DFT results

When reacted AsH3 (split into As (on Mo) and 3 × H (on Mo)) on pristine molybdenum (110) substrate (coverage 0.89 per nm²) is calculated with r2SCAN on r2SCAN+rVV10 geometries (remark: other products may be lower), the work function Φ of the adsorbate/substrate system is 4.75 eV.
When a W atom (in Cl3HOW; bonded to O and 3 Cl, and to 2 O of the surface) of the adsorbed product of the step O-WCl4* + H2O → O-WCl3(OH)* + HCl (earlier: WCl5 binds at O-H and loses Cl as HCl) on α-cristobalite SiO2(101) with 4.9 single silanols per nm² (coverage 0.61 per nm²) is calculated with r2SCAN on r2SCAN+rVV10 geometries (remark: the product may have lower forms), the Bader atomic charge q(W) in the electronic ground state is 2.54 e, the Bader charge on W in the core-hole state, including the charge of the hole is 2.35 e, the W atomic spin moment (ground state) is 0.81 μB, the μ_spin(W) with the core hole is 0.69 μB and the Bader electrons gained by the adsorbate upon core-hole creation (overestimates the charge transfer) is 0.36.
When the reaction CHCHCHCHC* → CCHCHCHC* + H* on Ru(0001) is calculated with RPBE//rev-vdW-DF2 (remark: not checked against measurements), the reaction energy E_rxn, non-interacting separate adsorbates is -0.42 eV.
We ran r2SCAN molecular dynamics on one impact of a neutral 15 eV He atom on pristine tungsten (100) surface (incident along the normal, on a line that passes 0.90 Å from W at the top and 1.31 Å from W 1.5 Å below the top, slab at 0 K, depths below the host's highest atom, negative above it) (remark: one trajectory, not a mean) and found that its projectile's kinetic energy 0.5 fs into the simulation is 14.96 eV, its projectile's kinetic energy 2.9 fs into the simulation is 14.86 eV, its projectile's kinetic energy 5.3 fs into the simulation is 14.62 eV, its projectile's kinetic energy 7.8 fs into the simulation is 13.64 eV, its projectile's kinetic energy 10.6 fs into the simulation is 6.81 eV and its projectile's kinetic energy 11.2 fs into the simulation is 6.06 eV.